We ran r2SCAN on the (001) surface of Mg5Pt2 [C2/c] (7.5 Å film) and found that its ⟨d$_{NN}$⟩ is 2.606 Å, its z$_{max}$ − z$_{min}$ of the slab's atomic positions is 5.964 Å and its shortest interatomic distance is 2.485 Å.